Computed values

TeS3 [No. 229] by DFT (LDA) -> density of states within about 0.4 eV of the Fermi energy 0.576 states/eV per atom
Tl3Zn [No. 44] by DFT-PBEsol -> density of states within about 0.4 eV of the Fermi energy 0.441 states/eV per atom, orientationally averaged unscreened plasma frequency 6.919 eV, orientationally averaged ρλ figure of merit 11.29 10⁻¹⁶ Ω m²
B2 NiAl by RPBE -> density of states within about 0.2 eV of the Fermi energy 0.415 states/eV per atom, average vF 6.973 10⁵ m/s
ScSbSe2Te [R3m], sheet, 3 layers by PET-OMat-S+D3(BJ) (machine-learned potential) -> energy of cleavage 0.54 J/m^2
ordered NaBr0.5Cl0.5 [No. 123] by MACE-MPA-0 (machine-learned potential) -> shear modulus (VRH average) 13.00 GPa, E_VRH 32.30 GPa, E_mix (ref. NaCl and NaBr, both Fm-3m) 9.292 meV per atom, VRH Poisson's ratio 0.242, longitudinal wave velocity of the polycrystalline aggregate 3.823 km s⁻¹, transverse wave speed cT in a polycrystalline solid 2.230 km s⁻¹
zinc-blende GaBi by DFT-PBEsol -> cell length a 6.334 Å, crystallographic density Dx 7.286 g/cm^3, average nearest-neighbor distance 2.743 Å, min. internuclear distance 2.743 Å
Nb (111), 6.7 Å film by optB88-vdW (remark: doubtful: it includes the strain energy of another functional's geometry) -> γ_surf 2.55 J/m^2; vs lab value: Nb (Im-3m): mean surface energy = 2.1 J/m² (high temperature, near melting point)
ordered Ga0.5Al0.5P (11-20) [No. 156], 3.9 Å film by DFT-PBE -> average nearest-neighbor distance 2.306 Å, distance between the top and bottom atomic planes of the slab 2.302 Å, min. internuclear distance 2.303 Å
Al6CoNi2 [No. 162] by MEAM (force field) -> bulk modulus B0 113 GPa
ZnSiPAs (11-20) [No. 160], 7.8 Å film by DFT-PBE -> electron affinity χ 4.81 eV
Y2AlGaO6 [No. 146] by DFT (r2SCAN) -> bulk modulus B0 151 GPa
LaBiOSe2 [No. 129] by MACE-MPA-0+D3(BJ) (machine-learned potential) -> formation energy from the elements -1.87 eV/atom
ordered Hf0.5Ti0.5Si (100) [No. 31], 5.5 Å film by DFT-PBEsol -> average nearest-neighbor distance 2.481 Å, distance between the top and bottom atomic planes of the slab 3.931 Å, min. internuclear distance 2.387 Å
MnP2GeSe6 [No. 5], atomically thin sheet, 1 layer by DFT (LDA) -> valence band maximum below the vacuum level 5.21 eV
Ta2VCN2 [No. 156] by AM05 -> density of states within about 0.4 eV of the Fermi energy 0.459 states/eV per atom
TiNbCu2 (100) [No. 10], 9.6 Å film by DFT (r2SCAN) -> E_vac − EF 3.77 eV
rock-salt YN [Fm-3m], (110) surface, 6.9 Å film by DFT-PBEsol -> valence band maximum below the vacuum level 2.92 eV
Pb6Se2STe3 [No. 8] by GFN1-xTB (tight binding) -> volume 27.4 A^3/atom
TaNb2N3, (10-10) thin film, about 7 Å thick ({11-20} on the underlying hexagonal axes), with C for the outermost N by DFT-PBE -> average nearest-neighbor distance 2.153 Å, distance between the outermost atomic planes 5.821 Å, separation between a replacement atom and the closest atom in the rest of the thin film 2.052 Å
LiBeAs (100) [No. 129], 5.6 Å film by DFT-PBE -> γ_surf 0.66 J/m^2
SrMg2FeH8 [P-3m1], Ga substituting for Mg, 1 in 6 by SevenNet-l3i5 (machine-learned potential) -> energy of substitution 1.25 eV
Si (110), 3.8 Å film, hydrogen-capped by revTPSS -> electron affinity χ 2.97 eV
IrCu7 [No. 123], neutral Cu monovacancy (site 1 of 4), 32-atom cell by DFT-PBEsol -> density of states within about 0.4 eV of the Fermi energy 0.537 states/eV per atom
HfTiV2Si8 [No. 8] by DFT-PBE -> crystallographic density Dx 5.371 g/cm^3, average nearest-neighbor distance 2.498 Å, cell length a 7.047 Å, lattice parameter b 7.237 Å, c 6.933 Å, angle β between the conventional lattice vectors a and c 104.8 °
HfSnTe4, sheet by DFT-PBEsol -> density of states within about 0.4 eV of the Fermi energy 0.383 states/eV per atom
ordered Al0.5In1.5O3 [No. 8] by DFT-PBE -> In–neighbour distance averaged over the 4 closest atoms 2.112 Å, Al–neighbour distance averaged over the 4 closest atoms 1.960 Å
ordered W0.25Mo0.75S2 [No. 44], neutral Mo monovacancy (site 2 of 2), 24-atom cell, from the pure elements by PBE+D3(BJ) -> formation enthalpy 6.75 eV
InAl2Ga3N6 [Cm] by PBE+D3(BJ) (remark: doubtful: it includes the strain energy of another functional's geometry) -> formation energy from the elements -0.73 eV/atom
HfZrSe3Te [No. 11], atomically thin sheet, 2 layers by optB88-vdW (remark: doubtful) -> density of states within about 0.2 eV of the Fermi energy 0.110 states/eV per atom
Be3CdS3Se [R3m], (11-20) surface, 3.6 Å film by HSE03 -> electron affinity χ 2.90 eV
ordered CaTe0.75Se0.25 [No. 221], neutral Se monovacancy, 32-atom cell, from the pure elements by SevenNet-0 (machine-learned potential) -> formation enthalpy 2.61 eV
InGaAl4As4Sb2 [No. 8] by PET-OMat-S+D3(BJ) (machine-learned potential) -> bulk modulus B0 62 GPa